HSE06 predicts that monoclinic Ge₄SSe₃ (Pm, monoclinic) has a calculated minimum direct band gap of 1.584 eV.
PBEsol+U predicts that trigonal Pb₂SSe (P3m1, trigonal) has a direction-averaged hole mass mh (harmonic mean) of 0.239 m_0.